[GGA-PBE] HfTi2NbN4 (Pmm2, no. 25), under an applied pressure of 6 GPa: DOS within ~0.2 eV of E_F = 0.392 states/eV per atom
[GGA-PBE] Y2PCl3 (P4/mmm), -0.75% biaxial strain in the (100) plane (remark: doubtful): DOS within ~0.2 eV of E_F = 0.244 states/eV per atom
[HSE06 hybrid DFT] Nb2W2MoS10, 2D sheet: vacuum work function = 6.11 eV
[MACE-MPA-0 (machine-learned potential)] full-Heusler TaRu2Al: V/N = 14.8 Å3/atom